Simulation summary

formula  space group  system  method  remark  result
SiI4 (silicon tetraiodide)  I-43m  -  r2SCAN+D3(BJ)  -  strong-absorption onset (α = 10 μm⁻¹) 3.803 eV; R at 589 nm 11.56 %; real refractive index (589 nm) 2.030; optical constant k at λ = 589 nm 0.000; real refractive index (193 nm) 1.564; optical constant k at λ = 193 nm 1.395
NbMoN2  P-3m1  -  PET-OMat-S (machine-learned potential)  -  ΔHf -0.71 eV atom⁻¹
Lu2O  P-3m1  -  GGA-PBEsol  -  ΔHf -1.86 eV atom⁻¹
Y3ZrRh4  P4/mmm  (001) biaxial strain, ε∥ = +2%, ε⊥ = 0  GGA-PBEsol  doubtful  strain energy Es 13.26 meV per atom
SrHg2Ga2  P4/nmm  -  BEEF-vdW  doubtful: it includes the strain energy of another functional's geometry  ΔHf -0.19 eV atom⁻¹
PdNiSi  P4/nmm  -  rMS-RPBEl  -  average DOS within approximately ±0.2 eV of the Fermi level 0.136 states/eV per atom
Ir7Pt  Fmm2  uniaxially strained by -3% along [001]  GGA-PBEsol  -  average DOS within approximately ±0.2 eV of the Fermi level 1.191 states/eV per atom; strain energy Es 21.82 meV per atom; σ (uniaxial, tension positive) -16.81 GPa
CuGaF4  P-43m  4 GPa  GGA-PBEsol  -  atomic volume 13.7 Å^3/atom
TiIr2  Fd-3m  -  PET-MAD-S 1.6 (machine-learned potential)  -  atomic volume 15.9 Å^3/atom
α-oxygen  -  C2/m starting geometry  HSE06+D3(BJ)  -  computed band-gap energy 4.66 eV
Ti2Nb3MoC4  P3m1  -  r²SCAN  -  computed band-gap energy 0.00 eV
Y3Rh2ZnAu2  Ama2  -  r²SCAN  -  computed band-gap energy 0.00 eV
Cd5HgSSe5  P3m1  -  PBE0  -  computed lowest direct bandgap 1.844 eV; median of the energy distribution of optical transitions 6.386 eV
Ni2Cu3  Immm  biaxial ε∥ = +2%, (100) plane  GGA-PBEsol  -  atomic volume 11.2 Å^3/atom
TiSnPtS6  P3m1  (0001) biaxial strain, ε∥ = +1.6%, ε⊥ = 0  ωB97X  -  computed band-gap energy 5.26 eV
Pb2Cd3S4Se  R3m  -  GGA-PBEsol  -  electron effective mass 0.65 m_e